* ZrB2 [P6/mmm], O trapped at a vacancy of B: RPBE on rescaled r²SCAN geometries (remark: not checked against measurements) base-10 logarithm of the number of vacancies per host atom needed to bind half of the oxygen atoms at 100 °C -41.8, base-10 logarithm of the number of vacancies per host atom needed to bind half of the oxygen atoms at 400 °C -23.4, base-10 logarithm of the number of vacancies per host atom needed to bind half of the oxygen atoms at 800 °C -14.9